We ran RPBE on SiH4(ads) on clean Ru(10-10) (coverage 1.09 per nm², reacted: split into SiH (on Ru) and 3 × H (on Ru), 3 Si-H bonds opened) and found that its shortest Si(adsorbate)-Ru(surface) bond length is 2.44 Å.